TASK on r2SCAN geometries gives crystalline InP (F-43m) containing 6.25 As_P impurities per hundred P sites (1.2×10²¹ cm⁻³) (periodically repeated neutral impurity, at the pure host's r2SCAN+rVV10 lattice constants, SOC not included) (remark: not checked against measurements) a doping-induced valence band edge shift (aligned at the host cores) of 0.034 eV, a VBM spectral weight of 99 %, an As contribution to the valence band maximum of 6.0 %, a CBM energy of the doped crystal relative to the pristine CBM, after alignment at the host cores of -0.006 eV, a Bloch character retained by the conduction band edge of 100 % and a percentage contribution of arsenic to the conduction band minimum (CBM) of 2.8 %.
LAK on r2SCAN geometries gives an O atom (neighbours Zn at 1.86 Å (which has 4 O), Zn at 1.93 Å (4 O), In at 2.08 Å (4 O); 2.63 Å from the defect) at an O vacancy holding one H (charge -1; as H on metal; the missing O was bonded to 1 In, 1 Ga and 1 Zn; nearest metals Ga at 1.6 Å, Zn at 1.7 Å, In at 2.5 Å, Zn at 3.2 Å and Ga at 3.2 Å) in amorphous In-Ga-Zn oxide (In:Ga:Zn = 1:2:1) (remark: such values missed their lab check; a learned potential made the glass; metals trap two of the electrons, and in HSE06 such forms are almost never as stable as charge +1) a ¹⁷O quadrupolar coupling constant C_Q of 4.19 MHz and a quadrupolar asymmetry of 0.24.
HSE06 on r2SCAN geometries gives an O atom (bonded to 2 In and 1 Ga at 1.87 to 2.15 Å) in amorphous 1:4:1 indium-gallium-zinc oxide (no defects, quench #5) (remark: such values missed their lab check; a learned potential made the glass) a ¹⁷O quadrupolar coupling constant C_Q of 7.14 MHz.
DD-PBE0 on HSE06 geometries gives the V_{B}–C_{B} complex in h-boron nitride in P63/mmc (at the measured lattice, charge -1, spin 1/2, about Cs symmetry, nucleus: N with 2 B at 1.39 Å, with the most spin) an a_iso(¹⁴N) of 107 MHz, a dipolar hyperfine coupling T of ¹⁴N (A∥ = A_iso + 2T) of 22.8 MHz, a ¹⁴N quadrupole coupling constant e²qQ/h of -0.80 MHz and an integrated spin magnetization in the atom's Voronoi volume of 0.460 electrons.
LAK on r2SCAN geometries predicts that an O atom (bonded to 2 In and 2 Zn; to 1 In and 2 Zn without the defect; 3.88 Å from the defect) at an O vacancy holding one H (charge +1; as H on metal; the missing O was bonded to 1 In and 3 Zn; nearest metals In at 1.8 Å, Zn at 2.1 Å, Zn at 2.2 Å, Zn at 2.2 Å and In at 3.3 Å) in amorphous InZnO_x (In/Zn = 1/3) (remark: such values missed their lab check; a learned potential made the glass) has a ¹⁷O quadrupolar coupling constant C_Q of -1.68 MHz.
PBEsol predicts that the band of the antisymmetric C-H stretch of CH3 bonded to Hf (2 modes per cell) at the reacting site after the step O-H* + Hf(MeCp)2Me(OMe) → O-Hf(MeCp)2Me* + MeOH on hydroxylated α-cristobalite SiO2(101) (single silanols, 4.9 OH/nm²) (slab model with a cell area of 1.6 nm²) (remark: not checked against measurements; the product may have lower forms) has an out-of-plane IR intensity per cell of 6.4 km/mol.
rev-vdW-DF2 predicts that the reaction Al(CH3CH(CH2)CH3)2(Me-amd)* → Al(CH3CH(CH2)CH3)(Me-amd)* + CH3CH(CH2)CH3* on Al-terminated Ni2Al3(10-11) (Me-amd: N,N'-dimethylacetamidinate) (remark: this method puts whole depositions too far uphill) has a ΔE_r (each adsorbed species calculated separately) of -0.99 eV.
PBEsol gives Cu substituting for Al at the coincidence interface of Al3Sc(111) with Si-terminated 3C-SiC(111) (one solute atom per 1.16 nm², matched at 4:13 surface cells, rotated by 13.9°, SiC strained by 4.1% and 4.1%) (remark: the same calculation in r2SCAN missed its lab check; an idealized interface, with no sites tried inside the SiC; the conductor would break within itself first; includes a transfer of charge that parted faces wouldn't have) a Rice-Wang ΔW_sep per solute, solute retained on the cleaved SiC surface (< 0 embrittling) of 1.45 eV.
r2SCAN on HSE06 geometries predicts that the point defect Os_{Si} in 4H-carborundum (4H polytype, charge -1, spin 1/2, on the hexagonal site of Si, about Cs symmetry, nucleus: C with 3 Si at 1.83 to 1.84 Å and 1 Os at 2.06 Å, 2.06 Å from the atom with the most spin) (remark: in a test radical the isotropic part was over 25% off the all-electron value) has an isotropic HFCC for ¹³C of 11.3 MHz and a dipolar part of the ¹³C hyperfine interaction, (A∥ − A_iso)/2 of 5.77 MHz.
DD-r2SCAN predicts that the V_{O}–La_{Hf} complex in zircon-type hafnium(IV) silicate (minimum-energy configuration at every charge state) (remark: not checked against measurements) has a (−/2−) level relative to the valence band maximum of 7.45 eV, a dε(-1/-2)/dP, referenced to the VBM of 12 meV/GPa and a pressure coefficient of the depth of the (-1/-2) charge transition level below the conduction band edge of 13 meV/GPa.
B3LYP-D4/C-PCM predicts that the first transition state in the aqueous oxidation of the Si-P bond of SiH2(OH)-PH2 (a cluster model of phosphorus-doped silicon) by H2SO5 (3 further explicit waters, etchant at 1 mol/L, its parts already together, multistep oxidation; at this point: P-O forms, O-O breaks and H transfer) has a d(Si–P) for the bond to the leaving group of 2.266 Å and an abs(ν_imag) of 524 cm⁻¹.
rev-vdW-DF2 predicts that cyclo[CCHCH2CHCHCHCHCH] on the Al/Cu-terminated θ-CuAl2(101) surface has a nearest surface Al distance from adsorbate C of 2.02 Å, a nearest surface Cu distance from adsorbate C of 2.15 Å and a d_max(C-C) within the adsorbate of 1.54 Å.
r2SCAN predicts that an In atom (bonded to 3 O and 1 H; to 4 O without the defect; 1.87 Å from the defect) at an O vacancy with one H 4.3 Å away (charge +1; as H on metal; the missing O was bonded to 2 In and 1 Ga; the metals nearest to the vacant site are Ga at 1.9 Å, In at 2.4 Å, In at 2.9 Å, Zn at 3.3 Å and Zn at 4.0 Å) in low-density amorphous InGaZnO4 (4.75 g/cm³) (remark: not checked against measurements; a learned potential made the glass; without the cell's charged background, about 0.2 eV higher per unit of positive charge; with the core hole its sign may differ) has an initial-state ΔBE(In 1s) vs. the In mean in the defect-free film of 0.83 eV and an initial-state In 1s core-level binding energy shift relative to the same atom in the defect-free structure of 0.47 eV.
HSE06 gives Si on C's site near the interface of nitrided SiO2 on 4H-SiC(11-20) (5.3 Å into the 4H-SiC from interface 2, at a site bonded to 4 Si) (remark: one site in one model; this method missed its lab check) an isotropic part of the 29Si hyperfine tensor at the atom with the largest spin, charge state +1 of -2.4 MHz.
DD-r2SCAN predicts that the V_{O}–N_{O} complex in β-gallium sesquioxide (at O sites with 4 Ga neighbors (average 2.01 Å) and 3 Ga neighbors (average 1.87 Å), spin moment 1 μB in the 0 charge state and 0 μB in the -1 charge state, with the 0 charge state in a metastable structure) (remark: one charge is never the lowest (negative U); such values missed their lab check) has a spectral width of the emission at T = 0 K (e⁻ capture, initial q = 0) of 0.55 eV.
harmonic transition-state theory on optB88-vdW//rev-vdW-DF2 predicts that the reaction Ru(CH3)Cp(CO)2* + O* → Ru(CH3)(CO)2* + cyclo[CH(O)CHCHCHCH]* on Ru(0001) (remark: the same calculation in rev-vdW-DF2 missed its lab check on barriers; a ligand is bound by another atom than usual; only an estimate, as no saddle converged) has a log10 of the reverse reaction rate per site in s⁻¹ at unit coverages and 300 °C of 1.9.
ωB97M-V/C-PCM//B3LYP-D4 with no outer waters gives the conversion of [TiO(OH)4]²⁻ and C6H6O3 to [TiO(C6H5O3)(OH)3]²⁻ and H2O in the aqueous phase (ligand, in any protonation state: maltolate) (remark: not checked against measurements, and ωB97M-V/SMD's mean absolute error on binding constants is 9.3 log units) a log K at 25 °C of 4.9.
RPBE//rev-vdW-DF2 gives the reaction Si2H6* → 2 SiH3* on Ir(111) precovered with 2.5 Me-amd per nm² (1.61 nm² cell, Me-amd: N,N'-dimethylacetamidinate) (remark: the path may rise further; any barrier to entering the layer is left out; only an estimate, as no saddle converged) a saddle-point energy with respect to the gaseous reactant of 1.64 eV.
DD-RSH-CAM gives the point defect Nb_{Y} in yttrium aluminum garnet (Y3Al5O12) (remark: less sure for a partly filled d or f shell; the host's gap may be too wide) a (2+/+) level relative to the valence band maximum of 3.56 eV, a (2+/+) level's depth below the conduction band minimum of 4.52 eV, a (+/0) level relative to the valence band maximum of 5.12 eV and a (+/0) level's depth below the conduction band minimum of 2.96 eV.
r2SCAN+rVV10 gives initially adsorbate-free CoSi2(111) with an outermost Si-Co-Si trilayer, bearing 16.4 adsorbed N atoms per nm² (in-plane supercell area: 1.10 nm2) (remark: a rebuilt layer, which a real surface needn't reach; from a provisional projection; r2SCAN+rVV10's magnetism here may be an artefact) a mean ICOHP of the intact Co–Si back bonds before modification, for surface Co bonded to 1 N of the added atoms of -1.84 eV and a ⟨ICOHP⟩ of intact Co–Si backbonds, after modification, surface Co with 1 added N of -2.34 eV.
HSE06 gives the V_{N}–Al_{Si} complex in sinoite (disilicon dinitride oxide) (minimum-energy configuration at every charge state) (remark: not checked against measurements) an Ω_rel at q = 0 of -0.3 Å3, a biaxial strain coefficient of the formation energy, (001) plane, tensile strain positive, charge state q = 0 of -42 meV/% and a dE_f/dε (uniaxial stress ∥ [100], tensile ε > 0, q = 0) of -29 meV/%.
r2SCAN+rVV10//rev-vdW-DF2 predicts that the reaction TaBr5* → TaBr4* + Br* on Si-terminated TaSi2(10-12) precovered with 6.5 CH3 per nm² (1.53 nm² cell) (remark: the same calculation in rev-vdW-DF2 missed its lab check on clean surfaces' barriers; the saddle has no imaginary mode on a rigid slab; the surface itself rearranges; the layer rearranges into a higher form than its reference, and a lower one may exist; getting through the layer probably has a higher barrier; it binds differently on the clean surface) has a change in apparent activation energy relative to the clean surface, both measured from the gas phase of 1.49 eV.
r2SCAN-D4//ωB97X-D3(BJ) predicts that the gas-phase DEA pathway from Mn(NH2)(CO)3 to the fragment anion NH2⁻ and its neutral counterpart Mn(CO)3 (remark: not checked against measurements; the double hybrid and the other functionals disagree) has a thermodynamic threshold energy at 0 K of 2.90 eV.
LAK on r2SCAN geometries gives the F-43m InP host with mercury incorporated at 3.12% of the indium lattice positions (6.1×10²⁰ cm⁻³) (periodically repeated neutral impurity, at the pure host's r2SCAN+rVV10 lattice constants, SOC not included) (remark: not checked against measurements) an impurity scattering potential for holes (rms matrix element times cell volume) at q = 0.53 Å⁻¹ and 0.23 eV from the valence band edge of 90 eV Å³.
r2SCAN predicts that an O atom (bonded to 1 In, 1 Ga and 1 Zn; to 1 In, 2 Ga and 1 Zn without the defect; 2.36 Å from the defect) at an O vacancy holding one H (charge -1; as H on metal; the missing O was bonded to 1 In and 2 Ga; nearest metals Ga at 1.9 Å, Ga at 2.0 Å, In at 2.3 Å, In at 3.0 Å and Zn at 3.5 Å) in amorphous 2:1:1 indium-gallium-zinc oxide (remark: such values missed their lab check; a learned potential made the glass; it may ionize in a larger cell; metals trap two of the electrons, and in HSE06 such forms are almost never as stable as charge +1) has a ¹⁷O quadrupolar coupling constant C_Q of 4.27 MHz and a quadrupolar asymmetry of 0.18.
rev-vdW-DF2//r2SCAN+rVV10 gives the etch step (*N)2(*NH)Si(OH) + HF(g) + H2O(g) → (*N)2SiF(OH)···*NH2 + H2O(g) (HF adding across the Si-N back bond (to *NH), with H2O as the proton's relay) on β-Si3N4(0001) with 6.0 NH2 and 6.0 NH per nm² (1.50 nm² cell) (remark: r2SCAN+rVV10 missed its lab check on barriers; a proton is already shared or passed in the adsorbed state) an intrinsic activation barrier (referenced to the adsorbed reactants) of 1.33 eV.
a collision-limit estimate on r2SCAN-D4//PBE0-D3(BJ) gives the gas-phase reaction ZrEt(OMe)3 → Zr(OMe)3 + Et (remark: not checked against measurements) an upper limit of log10 k∞ (k∞ in s⁻¹) at 400 °C of 0.3.
PBEsol on HSE06 geometries gives interstitial H (charge +1; 0.4 Å into the amorphous SiO2 from the interface; nearest its centre are H at 0.0 Å, Si at 1.5 Å and O at 2.4 Å) in a stack of SiO2 on Si0.75Ge0.25(001) biaxially strained to the Si lattice constant (remark: atoms' shifts narrowly missed their lab check; one small model of the interface; the alloy is an ordered stand-in; includes a wider rearrangement of the stack) an initial-state contribution to the defect-induced Si 2p binding-energy shift of an atom 3.0 Å from the defect's center of 0.88 eV, an initial-state contribution to the defect-induced Si 2p binding-energy shift of an atom 3.1 Å from the defect's center of 1.38 eV, an initial-state contribution to the defect-induced O 1s binding-energy shift of an atom 3.1 Å from the defect's center of 0.30 eV, a defect-induced Si 2p BE shift without final-state effects (mean of 2 atoms 3.2 Å from the defect center) of 0.33 eV, an initial-state contribution to the defect-induced Si 2p binding-energy shift of an atom 3.4 Å from the defect's center of 0.34 eV and an initial-state contribution to the defect-induced O 1s binding-energy shift of an atom 3.4 Å from the defect's center of 0.29 eV.
PBEsol predicts that the band of the Co-S stretch of S bonded to C and three Co (mixed with the motion of the slab's own bonds; the lower in wavenumber of 2 such; one mode per cell) at the reacting site after the step EtSH → SEt* + H* (EtSH dissociates at a bond to H) on bare Co(0001) surface (slab model with a cell area of 0.8 nm²) (remark: the product may have lower forms) has an average length of the stretching bonds of 2.125 Å.
PBEsol ΔSCF on HSE06 geometries gives a Ga atom (bonded to 3 N at 1.92 to 1.94 Å and 1 O at 2.01 Å; bonded to the added O; 0.8 Å into the GaN from the interface at the Ga face (0001) of GaN) at a Ga dangling bond (backed by three N) with added OH (charge 0; 0.4 Å into the amorphous SiO2 from the interface at the Ga face (0001) of GaN) in a stack of SiO2/GaN (polar faces) (remark: atoms' shifts narrowly missed their lab check; one small model of the interface) a change in the same atom's Ga 2p binding energy on introducing the defect of 0.98 eV, an initial-state component of the Ga 2p CLS vs. the same atom in the defect-free cell of 0.78 eV and a contribution of final-state screening to the gallium 2p XPS shift compared with the same atom without the defect of 0.20 eV.
TASK predicts that O-deficient site (V_O) with added F close to the a-Al2O3/a-SiO2 interface (0.5 Å from interface 2 on the amorphous Al2O3 side) (remark: one site in one model; shallow levels aren't counted) has a thermodynamically stable charge state with E_F at the valence band maximum of amorphous Al2O3 of 1 e and a thermodynamically stable charge state for E_F at the a-Al2O3 CBM of -1 e.
HSE06 on r2SCAN geometries gives an O atom (bonded to 1 Ga and 2 Zn; 3.45 Å from the defect) at an O vacancy (charge 0; the missing O was bonded to 2 Ga and 1 Zn; nearest metals Ga at 1.5 Å, Ga at 1.7 Å, Zn at 2.6 Å, Zn at 3.2 Å and Ga at 3.6 Å) in amorphous Ga-Zn oxide (Ga:Zn = 2:1) (remark: such values missed their lab check; a learned potential made the glass) a ¹⁷O quadrupolar coupling constant C_Q of 5.12 MHz.